Simulation summary

free-standing ZrO<sub>2</sub> slab (parent phase: tetragonal P42/nmc, orientation: (110), cation layers: 4), indexed on a 3.6 × 3.6 × 5.2 Å cell, bare, held to its symmetry
functional: r2SCAN+rVV10
remark: not checked against measurements; keeps its phase only while its symmetry is held
average cation Bader charge in cation layer 1 from the surface (averaged over both surfaces): 2.61 e
average cation Bader charge in cation layer 2 from the surface (averaged over both surfaces): 2.67 e

AlCl3 at the α-quartz SiO2(0001) surface, F density 9.7 per nm², molecular adsorption, coverage 0.70 nm⁻²
functional: r2SCAN+rVV10
slab deformation energy: 0.14 eV
adsorbate strain energy (distortion/interaction analysis): 0.13 eV
interaction energy of adsorbate and substrate frozen in their adsorbed geometries: -0.96 eV
change in nonlocal dispersion energy on adsorption: -0.25 eV
change in zero-point vibrational energy on adsorption: 0.02 eV
maximum harmonic frequency of the adsorbate: 593 cm⁻¹

low-density non-crystalline InGaZnO<sub>4</sub> (mass density 4.75 g/cm³), O atom (bonded to 2 In and 1 Ga; 4.00 Å from the defect) at an O vacancy (charge 0; the missing O was bonded to 1 In and 2 Ga; nearest metals Ga at 1.5 Å, In at 1.9 Å, Ga at 2.7 Å, Zn at 3.2 Å and Zn at 3.3 Å)
functional: HSE06 on r2SCAN geometries
remark: such values missed their lab check; a learned potential made the glass
nuclear quadrupole coupling constant C_Q of ¹⁷O: 4.42 MHz

(111)[1-10] symmetric tilt grain boundary in θ-CuAl2
functional: RPBE
remark: not checked against measurements; a lower structure may exist
W<sub>sep</sub> (work of separation): 1.80 J/m2

gas-phase dissociative ionization e⁻ + MoCpF → MoF + Cp⁺ + 2 e⁻
functional: r2SCAN-D4//ωB97X-D3(BJ)
remark: not checked against measurements
thermochemical onset at 0 K: 11.94 eV

solid Ni(C12H28NP2STe)2 (C12H28NP2STe has SMILES CC(C)P(=S)(N=P([Te-])(C(C)C)C(C)C)C(C)C), molecular crystal, space group P-1, 1 formula unit per primitive cell
functional: r2SCAN-D4//rev-vdW-DF2
remark: the same calculation in rev-vdW-DF2 missed its lab check on differences between like compounds
static energy of sublimation ΔE<sub>sub</sub>, phonons and molecular vibrations excluded: 200.4 kJ/mol
enthalpy of sublimation at 298 K: 197.6 kJ/mol
D4 London dispersion contribution to the sublimation energy (no vibrations): 139.4 kJ/mol

solid Re2(CO)10, molecular crystal, space group C2/c, 2 formula units per primitive cell
functional: rev-vdW-DF2
crystal density: 3.035 g/cm^3
lattice parameter along the unique axis: 6.929 Å
lowest optical phonon frequency at Γ: 19 cm⁻¹

the gas-phase reaction TiMe4 → TiMe3 + Me
functional: r2SCAN-D4//PBE0-D3(BJ)
enthalpy of bond dissociation at 298 K: 262.1 kJ/mol